crystal, space group, system, theory, theoretical band gap [eV], measured
ZnLi6Cl8, #225, on the lattice of Li6CdCl8, PBE, 4.41, -
W3Nb, #65, +3% biaxial strain in the (001) plane, PW91, 0.00, -
wurtzite GaN, #186, +0.75% biaxial strain in the (0001) plane, GW (G0W0@PBE), 2.83, unstrained GaN (P63mc): band gap 3.39 eV (bulk)
GaInHgTe4, #39, -, PBE0@PBE, 1.62, -
LiGaAs2O7, C2, -, PBE0@PBE, 5.13, -
Al3Ga3In2N8, #6, -, PBE0@PBE, 2.88, -
Ru4N3, #139, -, PBE, 0.00, -
Cu4Ni3, #139, -, SCAN, 0.00, -
TlLuAsCl, -, two-dimensional crystal, PBE0@PBE, 3.25, -
NiLa2SiO6, #2, -, HSEsol, 4.81, -
GaAl2As3, #119, -, PBEsol, 1.22, -
AlSc3N4, #221, -, LDA (VWN), 0.22, -
Na4Cl3Br, I4/mmm, +0.75% biaxial strain in the (100) plane, HSE06@PBE, 5.87, -
SnHgCO, #160, +5.4% shear strain between [1-100] and [0001], PBE, 0.00, -
B1 PbS, -, -, TPSS, 0.45, band gap 0.41 eV (direct)
Fe2YLaO6, #155, -, PBE, 0.00, -